compound & space group & system & method & result \\
\hline
cubic perovskite SrFeO3 & Pm-3m & S substituting for O, 1 in 24 & r2SCAN-L & density of states within about 0.4 eV of the Fermi energy 0.268 states/eV per atom; spin polarisation in the vicinity of the Fermi level -33.75 %; total spin moment per cell 28.2 Bohr magnetons; largest single-site spin moment (m$_{max}$) 2.929 Bohr magnetons \\
orthorhombic NbMoSn$_2$S$_8$ & Pmm2, No. 25 & - & LAK & density of states within about 0.4 eV of the Fermi energy 0.329 states/eV per atom \\
tetragonal Fe$_4$CoAl & P4/mmm, No. 123 & Al$_{\mathrm{Fe}}$ (q = 0) (14-fold site), 24-atom host supercell & optPBE-vdW & density of states within about 0.4 eV of the Fermi energy 0.834 states/eV per atom; spin polarisation in the vicinity of the Fermi level -28.65 %; total spin moment per cell 39.07 Bohr magnetons; largest single-site spin moment (m$_{max}$) 2.592 Bohr magnetons \\
orthorhombic RuIrO$_4$ & Cmmm, No. 65 & N$_{\mathrm{O}}$ (next to 2 Ir and 1 Ru), sublattice concentration 1/16 & mBEEF & density of states within about 0.4 eV of the Fermi energy 0.432 states/eV per atom \\
monoclinic TiMo$_3$STe$_7$ & Pm, No. 6 & V$_{\mathrm{Te}}$ (q = 0) (site 7 of 7), 24-atom host supercell & r2SCAN & density of states within about 0.4 eV of the Fermi energy 0.490 states/eV per atom \\
rhombohedral MgCo$_2$BiO$_6$ & R3, No. 146 & - & HSE06 & density of states within about 0.4 eV of the Fermi energy 0.213 states/eV per atom \\
AuCu5Sn4Bi2 & P3m1 & Sb substituting for Bi (next to 6 Cu), 1 in 6 & HSE06 & density of states within about 0.4 eV of the Fermi energy 0.349 states/eV per atom \\
Sr2Pt3Sn & R-3m & - & LDA & density of states within about 0.4 eV of the Fermi energy 0.454 states/eV per atom \\
CrB-type TaB & - & - & PBEsol & density of states within about 0.4 eV of the Fermi energy 0.208 states/eV per atom \\
tetragonal SrTiPt$_2$Al & I$\bar{4}$m2, No. 119 & - & r2SCAN+SOC & density of states within about 0.4 eV of the Fermi energy 0.823 states/eV per atom \\
Hf2ZrIrN & Cmcm & Ru substituting for Ir, 1 in 6 & PBEsol & density of states within about 0.4 eV of the Fermi energy 0.556 states/eV per atom \\
rhombohedral LaPd$_2$Ga & R$\bar{3}$m, No. 166 & Al$_{\mathrm{Ga}}$, sublattice concentration 1/8 & PBEsol & density of states within about 0.4 eV of the Fermi energy 0.549 states/eV per atom \\
orthorhombic CdZn$_2$STe$_2$ & C222, No. 21 & - & PBEsol & density of states within about 0.4 eV of the Fermi energy 0.045 states/eV per atom; G$_{VRH}$ 24.37 GPa; aggregate Young's modulus Y (VRH) 64.31 GPa; Poisson's ratio (Voigt–Reuss–Hill average) 0.320 \\
trigonal SrLaCu$_2$Sb$_2$ & P$\bar{3}$m1, No. 164 & - & TM & density of states within about 0.4 eV of the Fermi energy 0.402 states/eV per atom \\
In5GeS4 & I4/m & - & BEEF-vdW & density of states within about 0.4 eV of the Fermi energy 0.252 states/eV per atom \\
tetragonal Nb$_{14}$ZnSn & P4/mmm, No. 123 & - & N12 & density of states within about 0.4 eV of the Fermi energy 1.101 states/eV per atom \\